{"formula": "Pt12Ag3Sn", "sg": "P4/mmm, #123", "xc": "r2SCAN", "density of states within about 0.4 eV of the Fermi level [states/eV per atom]": 0.775}